DFT results

| compound | system | functional | remark | shortest Cu-Si distance from the solute [Å] | shortest Cu-Ta distance from the solute [Å] | shortest Cu-W distance from the solute [Å] | Bader charge of the Cu solute [e] | Hirshfeld magnetic moment of the Cu solute [μB] | Voronoi volume of the Cu solute [Å³] |
|---|---|---|---|---|---|---|---|---|---|
| Cu substituting for W at the coincidence interface of tetragonal WSi2(110) with Ta-terminated WC-type TaN(0001) | most stable site, one solute atom per 0.71 nm², matched at 4:9 surface cells, rotated by 0.2°, TaN strained by 3.1% and 2.3% | DFT (r2SCAN) | an idealized interface, with no sites tried inside the TaN | 2.31 | 2.66 | 2.91 | -0.49 | 0.00 | 13.3 |